DFT results

PET-OMat-S (machine-learned potential) gives monoclinic BiAg₂AsO₆ (C2, monoclinic) (uniaxial strain ∥ [100]: -1.2%) a total energy per atom referenced to zero strain of 0.817 meV/atom and a σ_uniaxial (tensile > 0) of -1.466 GPa. GFN1-xTB (tight binding) gives rhombohedral Ga₆InP₅As₂ (R3m, rhombohedral) (uniaxial strain ∥ [112̄0]: -2.25%) a total energy per atom referenced to zero strain of 3.497 meV/atom and a σ_uniaxial (tensile > 0) of -2.200 GPa. GGA-PBEsol gives orthorhombic Ga₁₂Ru₃Fe (Amm2, orthorhombic) (+3.6% equibiaxial strain in (001), other strain components zero) a total energy per atom referenced to zero strain of 34.64 meV/atom and a mean in-plane stress σ∥ (positive = tensile) of 8.381 GPa. PET-MAD-S 1.6 (machine-learned potential) gives Mg2Zn2STe3 (Pmm2) (+2% uniaxial strain along [100]) a total energy per atom referenced to zero strain of 1.891 meV/atom and a σ_uniaxial (tensile > 0) of 1.034 GPa. MACE-MPA-0 (machine-learned potential) predicts that Sr2ScSbO6 (I4/m) (+1.6% biaxial strain in the (110) plane, other dimensions held) has a total energy per atom referenced to zero strain of 7.343 meV/atom and a mean in-plane stress σ∥ (positive = tensile) of 5.251 GPa. r²SCAN predicts that MgCd4O5 (I-4) (-0.75% uniaxial strain along [001]) has a total energy per atom referenced to zero strain of 0.076 meV/atom and a σ_uniaxial (tensile > 0) of -0.207 GPa. GGA-PBEsol predicts that BiCuSeO (P4/nmm) (-1.5% biaxial strain in the (001) plane) has a total energy per atom referenced to zero strain of 3.541 meV/atom and a mean in-plane stress σ∥ (positive = tensile) of -2.295 GPa. EAM (force field) predicts that AgCu8 (I4/mmm) (+1.6% biaxial strain in the (001) plane) has a total energy per atom referenced to zero strain of 2.048 meV/atom and a mean in-plane stress σ∥ (positive = tensile) of 1.591 GPa. PET-MAD-S 1.6 (machine-learned potential) predicts that CdZnTe2 (Pmc21) (+3% shear strain between [100] and [001]) has a total energy per atom referenced to zero strain of 1.201 meV/atom and a shear stress of 0.411 GPa. PET-MAD-S 1.6 (machine-learned potential) predicts that tetragonal Al₄Ir₅RuMo₂ (I4/mmm, tetragonal) (uniaxial [100] strain of +1.6%, laterally clamped) has a total energy per atom referenced to zero strain of 4.186 meV/atom and a σ_uniaxial (tensile > 0) of 5.930 GPa. PBEsol+D3 gives Ba2AuP (Fm-3m) (+0.75% biaxial strain in the (111) plane) a total energy per atom referenced to zero strain of 0.823 meV/atom and a mean in-plane stress σ∥ (positive = tensile) of 0.617 GPa. GGA-PBEsol predicts that zinc-blende ZnSe (uniaxial strain ∥ [110]: +1.5%) has a total energy per atom referenced to zero strain of 0.973 meV/atom and a σ_uniaxial (tensile > 0) of 1.157 GPa.